Computed values

Calculations on gaseous MoOBr2 (name: dibromooxomolybdenum) with ωB97X-D3(BJ) yield a Mo partial atomic charge (Hirshfeld) of 0.67 e, an O partial atomic charge (Hirshfeld) of -0.28 e, a Hirshfeld charge per Br atom of -0.20 e, a Hirshfeld N_α − N_β for the Mo atom of 1.85, a Hirshfeld N_α − N_β for the O atom of -0.06 and a per-atom Br Hirshfeld spin population of 0.10.
With rev-vdW-DF2, we obtain for PF3 on the Co/Si-terminated (100) surface of CoSi a nearest-neighbour P_ads–Co_surf distance of 2.06 Å and an adsorbate F–P bond length of 1.58 Å.
Calculations on the gas-phase reaction Cu(OAc)2 → Cu(OAc) + OAc with PBE0-D3(BJ) yield a r(Cu-O), leaving ligand, reactant geometry of 1.962 Å, a cumulative Wiberg-Mayer bond order of the leaving ligand to the remaining fragment of 0.58, a Bader charge of the leaving ligand in the reactant of -0.60 e and an unrelaxed electronic dissociation energy of 379 kJ mol⁻¹.
With DFT (LDA), we obtain for Ca and Zr co-doped wurtzite Al0.75Sc0.25N (2.08% and 2.08% of cation sites, respectively) (zero external stress, random alloy modelled by one Al34Sc12ZrCaN48 SQS) (remark: not checked against measurements) an a-axis length of 3.226 Å and a lattice constant c of 4.960 Å.
With rev-vdW-DF2, we obtain for the dissociation of adsorbed CH3CN into adsorbed CH2CN and H on the Ni/Si-terminated NiSi(111) surface (remark: this method missed its lab check) an E_a from the adsorbed reactant of 1.08 eV and an apparent activation energy relative to the gas-phase reactant of -0.81 eV.
Calculations on clean InP(110) with adsorbed H2 (intact molecule, surface coverage 0.68 nm^-2) with r2SCAN+rVV10 (remark: this method missed its lab check) yield an energy of adsorption, negative when adsorption is favorable of -0.10 eV.
Calculations on a single Cu adatom on monolayer MoTe2 with transition-state theory on rev-vdW-DF2 with r2SCAN+rVV10's prefactor (remark: the same calculation in r2SCAN+rVV10 missed its lab check on barriers) yield a hopping rate per path in the easiest direction at 25 °C of 1.2e+09 s⁻¹, a hopping rate per path in the easiest direction at 100 °C of 6.7e+09 s⁻¹, a hopping rate per path in the easiest direction at 250 °C of 4.7e+10 s⁻¹ and a hopping rate per path in the easiest direction at 400 °C of 1.4e+11 s⁻¹.
With r2SCAN+rVV10, we obtain for an M-phase (P21/c) ZrO2 (010) film with 6 layers of metal ions and vacuum on both sides (1 HF adsorbed on each surface per 27 Å² cell) (remark: not checked against measurements) a surface energy per unit area (mean of both faces, relative to the crystal and free HF at 0 K) of 0.43 J/m2, a total energy referenced to the bulk monoclinic (P21/c) crystal and isolated HF molecules at T = 0 K of 119.7 meV per cation and a mean HF uptake energy per molecule, relative to the adsorbate-free film (negative if downhill) of -1.961 eV.
Calculations on the aqueous conversion of [MnCl4(H2O)2]⁻ (octahedral, quintet) to [MnCl4(H2O)]⁻ (square pyramidal, quintet) (reaction balanced with liquid water) with PBE0-D3(BJ)/SMD//B3LYP-D4 with no outer waters (remark: not checked against measurements) yield a change in standard Gibbs free energy at 25 °C of -5.9 kJ mol⁻¹.
Calculations on AlHCl2 adsorbed on the Mo (110) facet with RPBE//rev-vdW-DF2 (remark: the same calculation in rev-vdW-DF2 missed its lab check on binding energies; some starts fell apart, so it may be short-lived) yield a ΔG of adsorption at 200 °C and a pressure of 10 Pa, harmonic adsorbate model of -0.41 eV, a ΔG of adsorption at 300 °C and a pressure of 10 Pa, harmonic adsorbate model of -0.16 eV and a ΔG of adsorption at 400 °C and a pressure of 10 Pa, harmonic adsorbate model of 0.09 eV.
Calculations on an O atom (bonded to H and O; donating an H bond to O) of intact adsorbed H2O2 on hydroxylated monoclinic HfO2(-111) surface (2.3 terminal OH/nm², 2.3 bridging OH/nm²) (areal coverage of 0.76 per square nanometer) with PBEsol ΔSCF on r2SCAN+rVV10 geometries (remark: its lab check passed, but had no case like this; less sure, as electrons probably drifted into a level that the hole pulls down) yield an O 1s BE (vs. E_vac of the adsorbate-free surface, one-point calibration to experiment) of 538.38 eV and a binding energy offset of the oxygen 1s photoemission peak from the substrate's own peak of 3.04 eV.
Calculations on an O atom (neighbours Zn at 1.96 Å (which has 4 O), In at 2.07 Å (5 O), In at 2.12 Å (5 O); 2.57 Å from the defect) at interstitial H (charge -1; as H on metal; nearest metals Zn at 1.7 Å, In at 1.8 Å, Zn at 2.7 Å, Zn at 2.8 Å and Zn at 2.8 Å) in amorphous In-Zn-O with In:Zn = 1:1 with LAK ΔSCF on r2SCAN geometries (remark: not checked against measurements; a learned potential made the glass; usually not the lowest form at this charge; without the cell's charged background, about 0.2 eV higher per unit of positive charge) yield an O 1s core-level shift (CLS) from the mean O binding energy in the pristine film of -0.18 eV.